Simulation summary

r²SCAN predicts that N on O's site next to a vacancy of O in HfZrO4 [Pc] (polar orthorhombic phase, Hf and Zr in alternate (001) planes, charge +3, on the O site with 2 Hf at 2.04 to 2.14 Å and 1 Zr at 2.17 Å and the O site with 2 Zr at 2.03 to 2.16 Å and 1 Hf at 2.13 Å) has a QTAIM charge of a single Hf atom 1.8 Å away from the defect centre of 2.58 e, a QTAIM charge of a single O atom 1.9 Å away from the defect centre of -0.95 e, a QTAIM charge of a single O atom 2.3 Å away from the defect centre of -1.33 e, a QTAIM charge of a single Zr atom 2.4 Å away from the defect centre of 2.60 e, a QTAIM charge of a single Hf atom 2.7 Å away from the defect centre of 2.61 e and a QTAIM charge of a single O atom 3.0 Å away from the defect centre of -1.33 e. r²SCAN predicts that a Hf atom (bonded to 1 H at 1.99 Å and 5 O at 2.01 to 2.31 Å; bonded to the added H; 3.6 Å into the amorphous HfO2 from the electrode's outer plane) at H on O's site (2.1 Å into the amorphous HfO2 from the electrode's outer plane) in a stack of MIM capacitor with TiN(001) electrodes, amorphous HfO₂ and amorphous SiO₂ dielectrics and 1.7 added O per nm² (remark: one small model of the interface) has a Hf Bader charge (ground state) of 2.63 e. r²SCAN predicts that a Hf atom (bonded to 7 O at 2.08 to 2.28 Å; 5.4 Å into the monoclinic HfO2(001) from the electrode's outer plane) in a stack of m-HfO₂(001) with TiN(111) top and bottom electrodes (remark: one small model of the interface) has a Hf Bader charge (ground state) of 2.73 e. r²SCAN on r²SCAN+rVV10 geometries gives a Hf atom (bonded to 4 Cl, and to F of the surface) of intact adsorbed HfCl4 on Si(100)-(2×1), with one F on each dimer atom (coverage 0.85 per nm²) (remark: at best metastable, as a reacted form is lower) a Hf Bader charge (ground state) of 2.36 e. r²SCAN predicts that Hf substituting for Ni at the (112) antiphase boundary in nickel monoaluminide [Pm3̄m] (R = 1/2[111̄]) has a Q_Bader(Hf), site nearest the fault plane of 0.98 e, a nearest-neighbour distance of Hf at the site closest to the fault plane of 2.536 Å, a net atomic charge of Hf from Bader analysis, far from the fault of 0.86 e, a dNN(Hf) far from the fault of 2.651 Å and a ΔV_rel at a site remote from the fault plane of 16.0 Å³. r²SCAN on r²SCAN+rVV10 geometries predicts that a surface Hf atom (bonded to 6 O, and to O of the adsorbate; 1.6 Å below the adsorbate-free surface's top heavy atom; one of 2 alike) beside the adsorbed product of the step O-H* + Hf(OiPr)4 → O-Hf(OiPr)3* + iPrOH on (1̄11)-oriented monoclinic HfO₂ after surface hydroxylation (2.3 × 10¹⁴ terminal and 2.3 × 10¹⁴ bridging OH groups/cm²) (θ = 0.76 nm⁻²) (remark: the product may have lower forms) has a Hf Bader charge (ground state) of 2.67 e and a QTAIM charge of Hf in the presence of the core hole, including the hole's charge of 2.83 e. r²SCAN gives the Hf_In–Oᵢ center in IGZO [P2/m] (Ga and Zn ordered in rows, charge -1, on the O site with 1 Zn at 1.98 Å and 3 In at 2.15 to 2.17 Å and the In site with 6 O at 2.15 to 2.21 Å, atom: Hf with 7 O at 2.04 to 2.26 Å, part of the defect) a net Bader charge on Hf in the ground state of 2.62 e. r²SCAN on r²SCAN+rVV10 geometries gives a Hf atom (bonded to 12 C) of gaseous bis(cyclopentadienyl)dimethylhafnium (HfCp2Me2) (free gas-phase molecule) a Hf Bader charge (ground state) of 2.11 e and a QTAIM charge of Hf in the presence of the core hole, including the hole's charge of 1.99 e.